First-principles data

gaseous [Y(vinyl)3]2
functional: PBE0-D3(BJ)
molecular dipole moment: 0.55 D
energy of the highest occupied molecular orbital: -6.47 eV
calculated energy difference between the LUMO and the HOMO: 4.97 eV
E_ZPE: 643.0 kJ mol⁻¹
S°(298 K): 639 J/(mol K)
harmonic vibrational frequency of the most intense IR band: 488 1/cm

gaseous [GeBr2]2
functional: PBE0-D3(BJ)
molecular dipole moment: 1.31 D
energy of the highest occupied molecular orbital: -7.56 eV
calculated energy difference between the LUMO and the HOMO: 5.30 eV
E_ZPE: 10.2 kJ mol⁻¹
S°(298 K): 464 J/(mol K)
harmonic vibrational frequency of the most intense IR band: 187 1/cm

gaseous IrClBr3, name: tribromochloroiridium
functional: ωB97M-V without VV10//ωB97X-D3(BJ)
remark: a ground state's spin is unsure
electric dipole moment: 0.35 D

gaseous IrCp(CO)
functional: ωB97X-D3(BJ)
electric dipole moment: 2.92 D